When SiH2Cl2 adsorbed on the Rh (100) facet is calculated with rev-vdW-DF2 (remark: this method missed its lab check; some starts fell apart, so it may be short-lived), the ΔE_ads (negative for stable adsorption) is -0.65 eV and the formation energy referenced to gas-phase HCl, SiH4 and H2 is -2.24 eV.

We ran r2SCAN+rVV10//rev-vdW-DF2 on Ru(CH2CHCH2)2(cod) adsorbed on Ru(0001) precovered with 7.5 NH per nm² (1.59 nm² cell, cod: 1,5-cyclooctadiene) (remark: the same calculation in rev-vdW-DF2 missed its lab check on clean surfaces; the layer has a lower arrangement that the search missed) and found that its ΔE_ads (negative for stable adsorption) is -1.08 eV.

When OH adsorbed on GaN(0001) with 3/4 of the surface Ga atoms capped by H (non-dissociative adsorption, θ = 0.95 nm⁻²) is calculated with rev-vdW-DF2//r2SCAN+rVV10 (remark: not checked against measurements; a self-trapped state could be lower; the gap nearly closes, so it's sensitive to the cell and method; the slab has an unscreened polarization field; at best metastable, as a reacted form is lower in r2SCAN+rVV10; a bond of the surface opens), the binding energy to the surface (negative if bound) is -2.23 eV.

When acetic acid adsorbed on GaAs(100)-(2×2), ending in As dimers with one H each (non-dissociative adsorption, θ = 0.78 nm⁻²) is calculated with r2SCAN+rVV10 (remark: not checked against measurements), the binding energy to the surface (negative if bound) is -0.57 eV.

We ran r2SCAN+rVV10//rev-vdW-DF2 on NH3 adsorbed on Ir(211) precovered with 1.6 acac per nm² (1.82 nm² cell, acac: acetylacetonate) (remark: the same calculation in rev-vdW-DF2 missed its lab check on clean surfaces; the layer rearranges into a lower form than its reference; the search may have missed a lower arrangement of the layer) and found that its ΔE_ads (negative for stable adsorption) is -1.62 eV.

We ran ωB97M-V//r2SCAN+rVV10 on NO/m-HfO2(001) (clean surface) (non-dissociative adsorption, θ = 0.95 nm⁻²) (remark: not checked against measurements; the surface is metastable, as it has a lower form; a bond of the surface opens) and found that its binding energy to the surface (negative if bound) is -0.85 eV.

When EtOH adsorbed on bare Si(111), with adatoms and rest atoms (2×2) (non-dissociative adsorption, θ = 0.65 nm⁻²) is calculated with HSE06-D3//r2SCAN+rVV10 (remark: the same calculation in r2SCAN+rVV10 missed its lab check), the binding energy to the surface (negative if bound) is -0.73 eV.

We ran HSE06-D3//r2SCAN+rVV10 on aniline adsorbed on bare 4H-SiC(11-20) (non-dissociative adsorption, θ = 0.93 nm⁻²) (remark: the same calculation in r2SCAN+rVV10 missed its lab check) and found that its binding energy to the surface (negative if bound) is -4.84 eV.

When SiH3(NMe2) adsorbed on fluorinated bixbyite Y2O3(111), with 9.3 F per nm² (non-dissociative adsorption, θ = 0.52 nm⁻²) is calculated with RPBE-D3//r2SCAN+rVV10 (remark: not checked against measurements; one of several forms of this termination), the binding energy to the surface (negative if bound) is -0.58 eV.

We ran vdW-DF2 on ZnEt2 adsorbed on bare Ag(111) (coverage 0.87 per nm², intact) (remark: the same calculation in r2SCAN+rVV10 missed its lab check) and found that its binding energy to the surface (negative if bound) is -0.47 eV.

When Mo(CO)6 adsorbed on α-cristobalite SiO2(101) with 4.9 F per nm² (coverage 0.61 per nm², intact) is calculated with CCSD(T)-corrected RPA+rSE//r2SCAN+rVV10 (remark: not checked against measurements; the cluster correction is less sure than usual), the binding energy to the surface (negative if bound) is -0.45 eV.

When OH adsorbed on the unterminated zinc blende ZnS(110) surface (non-dissociative adsorption, θ = 0.82 nm⁻²) is calculated with HSE06-D3//r2SCAN+rVV10 (remark: the same calculation in r2SCAN+rVV10 missed its lab check; the program warned about an electronic state; the gap nearly closes, so it's sensitive to the cell and method), the binding energy to the surface (negative if bound) is -0.76 eV.